Crystal & Symmetry & Method & Result \\
\hline
Sn2AsSe4 & Cc & r2SCAN+rVV10 & shortest As–Se distance 2.44 Å; shortest Sn–Se distance 2.73 Å \\
RbIn2GaI8 & P-3 & r2SCAN+rVV10 & shortest In–I distance 2.72 Å; shortest Ga–I distance 3.20 Å; shortest Rb–I distance 4.29 Å \\
SbZr & P63/mmc, hexagonal & r2SCAN+rVV10 & shortest Zr–Sb distance 2.93 Å \\
Eu2Ge2Se5 & P21/c & r2SCAN+rVV10 & shortest Ge–Se distance 2.33 Å; shortest Eu–Se distance 3.01 Å \\
Ca2Cu3GaO9Sr2 & Ima2, orthorhombic & r2SCAN & shortest Ga–O distance 1.84 Å; shortest Cu–O distance 1.90 Å; shortest Ca–O distance 2.39 Å; shortest Sr–O distance 2.45 Å \\
Al2Ba3Zn9 & Immm, orthorhombic & r2SCAN & shortest Zn–Zn distance 2.58 Å; shortest Zn–Al distance 2.67 Å; shortest Ba–Zn distance 3.21 Å \\
ordered SrMg0.5Zn0.5 & P4/mmm, tetragonal & r2SCAN & shortest Sr–Zn distance 3.38 Å; shortest Sr–Mg distance 3.63 Å \\
Ba3Bi2PtSr & Immm, orthorhombic & r2SCAN+rVV10 & shortest Sr–Pt distance 2.82 Å; shortest Ba–Pt distance 2.85 Å; shortest Ba–Bi distance 3.50 Å \\